First-principles data

GdIr₂Ga₂ (I4/mmm), +2% uniaxial strain along [001], other dimensions held by HSE06 → magnetic moment per atom 1.44 μB/atom
MgZr₂O₅ (Cmcm) by r2SCAN+rVV10 → formation energy -3.53 eV atom⁻¹
KNa₂As (Pmmn) by LDA → average volume per atom 27.4 Å³/atom
WCu2 (P6/mmm), on the lattice of TiCu2 by r2SCAN → ⟨dNN⟩ 2.466 Å, mean distance between the tungsten site and the 14 closest atoms 2.713 Å
CSi₅ (Imm2) by HSE06 (remark: doubtful: it includes the strain energy of another functional's geometry) → formation energy 0.14 eV atom⁻¹
Cs₂CdSnCl₆ (Fm3̄m) by PBEsol → me* 0.31 m_0
CsKRbIrH6 (F-43m) by LDA → lowest zone-center optical phonon frequency (negative if imaginary) 82.76 1/cm, one-third of the trace of the high-frequency dielectric tensor 3.798, static refractive index n(0) averaged over directions 1.949, linear birefringence (e-ray index minus o-ray index) 0.000
TaIr₇ (Fm3̄m) by r2SCAN → average volume per atom 14.5 Å³/atom
Hf₂ZrSe₂Te₄ (P3m1) by r2SCAN+D3(BJ) (remark: without LO-TO splitting) → highest Γ-point phonon frequency 239 1/cm
Zr₃TiC (Pm3̄m) by r2SCAN → average volume per atom 19.0 Å³/atom
AuAs (P3̄m1), on the lattice of PtAs by PBEsol → bulk resistivity × MFP, basal plane 9.928 10⁻¹⁶ Ω m², ρ0 × λ (∥ c) 13.77 10⁻¹⁶ Ω m²
TiW₅ (P3̄m1) by LDA → average volume per atom 15.2 Å³/atom
InGa₂P₂As (I4̄m2) by vdW-DF3-opt2 → theoretical Eg^dir 0.467 eV
BaMg4GeSi2 (P4/mmm) by PBEsol → a-axis length 4.591 Å, unit-cell parameter c 8.556 Å, calculated density 3.345 g/cm^3, ⟨dNN⟩ 2.754 Å
Ir₃Si₂ (P3̄m1) by PBEsol → elastic constant C33 313.8 GPa, elastic constant C44 144.3 GPa, direction-averaged Drude plasma frequency 6.378 eV, unscreened plasma energy in the basal plane 6.658 eV, Drude ħω_p (c-axis component) 5.780 eV, orientation-averaged ρλ product 12.93 10⁻¹⁶ Ω m²
BiGaO₃ (Cm), at 12 GPa by LDA (remark: doubtful: the cell may not be fully relaxed) → one-third of the trace of the high-frequency dielectric tensor 6.013